DFT results

Compound; System; Method; Remark; Result
film of ThTe(110) on Nb2C(011); -; r2SCAN+rVV10; -; "work of separation 2.16 J/m²; shortest interatomic distance across the interface 2.48 Å; contact potential difference -1.27 eV"
WIr3/ZnO(0001) stack; -; DFT-r2SCAN; -; interfacial energy γ 2.39 J/m²
Se_As at the In0.5Al0.5As/In0.5Ga0.5As(001) interface; 1.44·10¹⁴ at./cm²; DFT-r2SCAN; -; "energy at the As site in bulk In0.5Ga0.5As relative to the main interface site -0.07 eV; energy at the As site in the seventh atomic layer of In0.5Ga0.5As relative to the main interface site -0.05 eV; energy difference (As site in the 3rd atomic plane of In0.5Ga0.5As minus main interface site) 0.00 eV; impurity energy on the As sublattice in the first atomic plane of In0.5Ga0.5As, referenced to the principal interfacial site 0.02 eV; E(As site, 2nd In0.5Al0.5As atomic layer) − E(main interface site) 0.08 eV; energy at the As site in bulk In0.5Al0.5As relative to the main interface site 0.14 eV"
LaC2/diamond(111) stack; -; DFT-r2SCAN; -; interfacial energy γ 3.47 J/m²
film of t-HfO2(001) on orthorhombic perovskite BaTiO3(100); -; r2SCAN+rVV10; -; "work of separation 1.65 J/m²; shortest interatomic distance across the interface 1.92 Å; interface dipole barrier 0.70 eV"
film of HoMg(100) on Y3Al5O12(100); -; r2SCAN+rVV10; this method failed a lab check: work of separation; work of separation 2.15 J/m²
amorphous Y0.7Sm0.3O1.5 on GaAs; -; DFT-r2SCAN; "a learned potential made the glass; this method failed its lab check"; "density ρ of the insulating film 5.625 g/cm^3; high-frequency dielectric constant of the insulator 3.854"
TiRe(111) on a MgTiO3(0001) substrate; -; r2SCAN+rVV10 with HSE06 band edges; this method failed a lab check: a barrier's change between two metals on one substrate; "n-type Schottky barrier height 0.98 eV; p-type Schottky barrier height 4.28 eV"
In3Hf/a-Al2O3 gate stack; -; DFT-r2SCAN; "a learned potential made the glass; this method failed a lab check: effective work function on HfO₂"; WF_eff 4.007 eV
PtSi on GaAs(001); -; r2SCAN with HSE06 band edges; "this method failed a lab check: a barrier's change between two contacts on one III–V crystal; this method failed a lab check: a barrier's change between two nitrides or other such compounds on Si or Ge"; "n-type Schottky barrier height 0.71 eV; p-type Schottky barrier height 0.52 eV"
a-ZrO1.71N0.19/1L WSe2; -; r2SCAN with hybrid band edges; "a learned potential made the glass; this method failed its lab check"; "electron injection barrier 0.784 eV; hole injection barrier 2.19 eV"
a-Lu2O3/InGaSb2; -; r2SCAN with hybrid band edges; "a learned potential made the glass; this method failed its lab check"; "electron injection barrier 2.675 eV; hole injection barrier 2.699 eV"